Q: What does LC-ωPBE give for a C dangling bond (backed by three Si) near the interface of nitrided SiO2 on 4H-SiC(11-20) (0.7 Å into the 4H-SiC from interface 2, total charge 0, reaction: C• + H2 → C-H + H) (remark: one path at one site in one model; the same calculation in HSE06 missed its lab check)?
A: The energy of the initial state relative to the neutral dangling bond alone and H2 in the gas is 0.06 eV, the energy of the transition state relative to the neutral dangling bond alone and H2 in the gas is 0.73 eV, the energy of the final state relative to the neutral dangling bond alone and H2 in the gas is 0.03 eV and the reaction energy from separated reactants to separated products is -0.01 eV.

Q: What does optB88-vdW//rev-vdW-DF2 give for cyclo[C(CHCH)CHCHCHCHCH]* → cyclo[C(CHC)CHCHCHCHCH]* + H* on Ru(10-11) (remark: the same calculation in rev-vdW-DF2 missed its lab check)?
A: The activation barrier from the adsorbed reactant is 0.48 eV.

Q: What does HSE06 on r2SCAN geometries give for a Zn atom (bonded to 4 O; 2.61 Å from the defect) at interstitial H (charge +1; as a hydroxyl; nearest metals Zn at 2.3 Å, Zn at 2.4 Å, Ga at 2.5 Å, Zn at 2.5 Å and Zn at 2.6 Å) in amorphous GaZnO_x (Ga/Zn = 1/2) (remark: such values missed their lab check; a learned potential made the glass)?
A: The quadrupole coupling C_Q of ⁶⁷Zn is 16.8 MHz.

Q: What does RPBE//rev-vdW-DF2 give for SiHCl* → SiCl* + H* on Rh(211) (remark: not checked against measurements)?
A: The reaction energy (each species adsorbed separately) is -1.25 eV.

Q: What does optB88-vdW//rev-vdW-DF2 give for the dissociation step *CHCHCCCH → *CHCHC + *CHC on the (100) facet of CoSi terminated by both Co and Si (remark: the same calculation in rev-vdW-DF2 missed its lab check)?
A: The activation barrier from the adsorbed reactant is 1.11 eV.

Q: What does rev-vdW-DF2 give for the reaction Ni(iPr-dad)2* + O* → Ni(CH3CH(CH3)NCHCHNC(CH3)CH3)(iPr-dad)* + OH* on Ni(111) (iPr-dad: 1,4-diisopropyl-1,4-diazabutadiene) (remark: this method puts whole depositions too far uphill)?
A: The reaction energy (each species adsorbed separately) is -1.17 eV.

Q: What does PBEsol give for the band of the antisymmetric C-H stretch of CH3 bonded to N (the 2nd highest in wavenumber of 3 such; one mode per cell) at the reacting site after the step O-H* + Mo(NtBu)2(NMe2)2 → O-Mo(NtBu)2(NMe2)* + HNMe2 on alpha-cristobalite SiO2 (101) surface carrying 4.9 × 10¹⁴ single silanols/cm² (1.6 nm² cell) (remark: not checked against measurements; the product may have lower forms)?
A: The infrared intensity (per cell, field normal to the surface) is 0.9 km/mol.

Task: estimate the RPBE on rescaled r2SCAN geometries result for a free-standing (111) nanofilm (thickness 0.46 nm) of TiAl (titanium monoaluminide) [P4/mmm] (indices of the four-atom cell, 2 atomic layers) (remark: a lower magnetic state may have been missed).
Answer: density of states at the Fermi level 0.915 states/(eV atom)

Q: What does LAK on r2SCAN geometries give for an In atom (bonded to 6 O at 2.12 to 2.43 Å) in a-InGaZnO (In:Ga:Zn = 2:2:1) (defect-free, quenched sample 3) (remark: such values missed their lab check, which had only other elements; a learned potential made the glass)?
A: The quadrupole coupling C_Q of ¹¹⁵In is 170 MHz.

Q: What does rev-vdW-DF2 give for Ni(CH3N(CH3)CH2CHN(CH3)CH3)/NiSi2(111) (Si-terminated) (remark: this method missed its lab check)?
A: The formation energy (against Ni(s), CH4(g), NH3(g) and H2(g)) is 4.20 eV.

Task: estimate the r2SCAN molecular dynamics result for one impact of a neutral 15 eV He atom on clean W(100) (incident along the normal, on a line that passes 0.42 Å from W at the top and 1.76 Å from W 1.5 Å below the top, slab at 0 K, depths below the host's highest atom, negative above it) (remark: one trajectory, not a mean).
Answer: depth of the projectile (at 14.7 fs) -1.47 Å, depth of the projectile (at 17.3 fs) -1.92 Å, depth of the projectile (at 19.8 fs) -2.38 Å, depth of the projectile (at 22.3 fs) -2.84 Å, depth of the projectile (at 24.8 fs) -3.31 Å and depth of the projectile (at 27.3 fs) -3.77 Å

Task: estimate the PBEsol on rescaled r2SCAN geometries result for a free-standing 0.76 nm thick (110) film of Cu [Fm-3m] (6 atomic layers, with 5.5 F atoms/nm² adsorbed in an ordered layer on the top face, 300 K, current along [1-10]) (remark: not checked against measurements).
Answer: ballistic conductance per width (Fermi level shifted by -0.2 eV) 7.82 G₀/nm, ballistic conductance per width (Fermi level shifted by -0.1 eV) 7.67 G₀/nm, ballistic conductance per width (Fermi level shifted by +0.1 eV) 8.94 G₀/nm and ballistic conductance per width (Fermi level shifted by +0.2 eV) 8.09 G₀/nm

Task: estimate the r2SCAN on r2SCAN+rVV10 geometries result for one Ar atom in hydrogenated amorphous SiCN with 21 atomic percent hydrogen (simulated as Si46N32C26H28) (at one cell's bottleneck, in a ring of 8 Si, 4 C and 4 N atoms, centred 1.57 Å from the nearest atom of the undisturbed glass, closest contact Ar to H 2.12 Å) (remark: not checked against measurements; the glass is a bond-switching model).
Answer: barrier to permeation (highest point of the easiest path through the glass, relative to the free gas) 2.23 eV and barrier to diffusion (highest point of the easiest path through the glass, relative to the lowest site) 2.29 eV

Q: What does r2SCAN + T-matrix and Boltzmann transport give for Ti on Ga's site in zinc-blende GaAs [F-43m] (charge +1, no free-carrier scattering, 1e20 defects/cm³) (remark: this method missed its lab check on dopants that give free carriers; the defect's scattering is probably a little low)?
A: The reduction of the lattice thermal conductivity at 300 K is 35 % and the added thermal resistivity at 300 K is 12 m K/kW.

Q: What does binary-encounter-Bethe (BEB) theory on Hartree-Fock orbitals with an ωB97M-V threshold give for gaseous IrMeF (name: fluoro(methyl)iridium) (remark: not checked against measurements; Hartree-Fock's electronic state may differ from DFT's; a ground state's spin is unsure)?
A: The total electron-impact ionization cross section at 70 eV is 9.42 Å², the total electron-impact ionization cross section at 100 eV is 9.42 Å², the total electron-impact ionization cross section at 200 eV is 7.87 Å², the total electron-impact ionization cross section at 500 eV is 4.83 Å² and the total electron-impact ionization cross section at 1000 eV is 2.99 Å².

Task: estimate the r2SCAN+rVV10 result for the etch step *OH + *OH → *O + H2O(g) (H2O forming from OH and a neighbouring OH; once the site has reacted with 2 HF) on clean α-Al2O3(0001) (1.37 nm² cell) (remark: not checked against measurements; the initial surface may have a lower form).
Answer: activation barrier 1.55 eV and reverse barrier (from the adsorbed products) 0.03 eV

Q: What does PBEsol (partly with r2SCAN force constants) + T-matrix and Boltzmann transport give for the point defect C_Ga in beta-gallium sesquioxide (tetrahedral Ga site, charge +1, C relaxed off the site, no free-carrier scattering, 1e20 defects/cm³) (remark: the same calculation in r2SCAN missed its lab check on dopants that give free carriers; the defect's scattering is probably a little low; the longest shear waves are probably too slow)?
A: The mean phonon-defect scattering rate (1 THz) is 0.94 ns⁻¹.

Task: estimate the DD-PBE0 on HSE06 geometries result for the (P_Si–C_i) defect complex in 4H-carborundum (4H polytype, charge +1, spin 1, on the hexagonal site of Si, about Cs symmetry) (remark: such values missed their lab check; not corrected for spin contamination; values under 150 MHz may be the supercell's).
Answer: zero-field splitting D (spin-spin part only) 1854 MHz and size of the zero-field splitting E (spin-spin part only) 111 MHz

Task: estimate the HSE06 on r2SCAN geometries result for an O atom (bonded to 1 In, 1 Ga and 1 Zn at 1.79 to 2.08 Å) in amorphous InGaZnO4 with a low mass density of 5.53 g cm⁻³ (defect-free, quenched sample 6) (remark: such values missed their lab check; a learned potential made the glass).
Answer: quadrupole coupling C_Q of ¹⁷O 5.48 MHz

Task: estimate the r2SCAN+rVV10 result for the reaction Ge-S + H2O → Ge-OH + H-S of one molecule with one Ge-S bond in non-crystalline GeS2 (at one 2.26 Å bond picked as typical, with the attacked Ge bonded to 4 S, and the leaving S to 2 Ge at an angle of 82° to the bond) (remark: this method missed its lab check on reaction energies; a learned potential made the glass).
Answer: free energy of reaction (each gas at 1 bar, 25 °C) 0.54 eV, free energy of reaction (each gas at 1 bar, 400 °C) 1.13 eV and free energy of reaction (each gas at 1 bar, 900 °C) 1.86 eV

Q: What does LAK on r2SCAN geometries give for an In atom (bonded to 6 O; 2.62 Å from the defect) at an O vacancy holding two H (charge +2; as one H on metal and a hydroxyl; the missing O was bonded to 4 In; nearest metals In at 2.1 Å, In at 2.2 Å, In at 2.3 Å, In at 2.6 Å and In at 3.6 Å) in amorphous In-Ga oxide (In:Ga = 2:1) (remark: such values missed their lab check, which had only other elements; a learned potential made the glass)?
A: The quadrupole coupling C_Q of ¹¹⁵In is 223 MHz.

Q: What does RPBE on rescaled rev-vdW-DF2 geometries give for a substitutional N impurity at a lattice site 4.6 Å beneath the (100) surface of Mo (N relaxes off the site) (remark: the same calculation in rev-vdW-DF2 missed its lab check on pure metals)?
A: The substitution energy (N taken from gaseous NH3 minus 3/2 H2, Mo returned to solid Mo) is 2.76 eV.

Q: What does HSE06 + Boltzmann transport with a constant mean free path give for CsCl-type LiTl (r2SCAN structure) (remark: the same calculation in r2SCAN missed its lab check)?
A: The apparent carrier density from the size of the mean Hall coefficient at 295 K is 59.0 ×10²² cm⁻³ and the Hall mobility at 295 K per nm of mean free path is 0.121 cm²/(V s).

Task: estimate the optB86b-vdW on r2SCAN geometries result for Ni migration by the vacancy mechanism in Ta4N3 [I4/mmm] (an ordered alloy, on Ta's site, paired with a vacancy of Ta, rich limits set by the pure elements or spontaneous vacancies, ignoring other compounds) (remark: the same calculation in r2SCAN missed its lab check; diffusion in real samples may be far faster).
Answer: activation energy of diffusion with equilibrium vacancies (Ta-rich) 4.51 eV and activation energy of diffusion with equilibrium vacancies (N-rich) 3.72 eV